Simulation summary

compound	case	theory	remark	O-H distance at the transition state (a bond that the reaction forms) [Å]	O-H distance at the transition state (a bond that the reaction breaks) [Å]	O-Zr distance at the transition state (a bond that the reaction breaks, shorter of two) [Å]	O-Zr distance at the transition state (a bond that the reaction breaks, longer of two) [Å]	lower bound on the transition state's imaginary frequency [cm-1]
clean monoclinic ZrO2(001) surface	etch step *OH + *OH → *O + H2O(g) (H2O forming from OH and a neighbouring OH; once the site has reacted with 2 HBr), lateral cell area of 1.07 nm²	r2SCAN+rVV10	the saddle covers only a later part of the step; the surface is metastable, as it has a lower form	1.14	1.27	2.18	3.85	211